Computed values

* m-HfO2, oxygen-site selenium (Se(O)), charge +3, spin 1/2, on the O site with 3 Hf at a mean 2.08 Å, about C1 symmetry, nucleus: O with 4 Hf at 2.15 to 2.32 Å, 2.94 Å from the atom with the most spin: HSE06 hybrid DFT (remark: this charge is never the stable one) isotropic ¹⁷O hyperfine coupling a -3.90 MHz, axial ¹⁷O hyperfine coupling b (A∥ = a + 2b) -2.42 MHz, quadrupole coupling eQVzz/h of ¹⁷O -0.81 MHz, field-gradient asymmetry η 0.44, net spin on the atom (in its Voronoi cell) 0.015 electrons, net s spin on the atom (in its PAW sphere) 0.001 electrons
* α-Al2O3 in R-3c, Y on Al's site next to a vacancy of O, charge -1, spin 1/2, about C1 symmetry, nucleus: O with 4 Al at 1.83 to 1.98 Å, 3.15 Å from the atom with the most spin: HSE06 hybrid DFT isotropic ¹⁷O hyperfine coupling a -41.1 MHz, axial ¹⁷O hyperfine coupling b (A∥ = a + 2b) -3.81 MHz, quadrupole coupling eQVzz/h of ¹⁷O 2.09 MHz, field-gradient asymmetry η 0.52, net spin on the atom (in its Voronoi cell) 0.035 electrons, net s spin on the atom (in its PAW sphere) 0.004 electrons